First-principles data

formula	symmetry	case	theory	remark	isotropic ²⁹Si hyperfine coupling a [MHz]	axial ²⁹Si hyperfine coupling b (A∥ = a + 2b) [MHz]
diamond cubic silicon	Fd-3m, No. 227	Re interstitial (Re_{i}), charge 0, spin 1/2, about D2 symmetry, nucleus: Si with 4 Si at 2.35 to 2.36 Å, 4.5 Å from the atom with the most spin, mean of 4 alike, the lower in axial coupling's size of 2 such	PBEsol on HSE06 geometries	not a gapped ground state in this method; the isotropic part lacks core polarization	-8.86	-0.29
4H-silicon carbide	-	Si–O defect pair (SiC–OC), 4H polytype, charge +1, spin 1/2, on the hexagonal site of C and the quasi-cubic site of C, about Cs symmetry, nucleus: Si with 3 C at 1.87 Å, with the most spin	r2SCAN on HSE06 geometries	this charge is never the stable one; the isotropic part lacks core polarization	-445	-64.9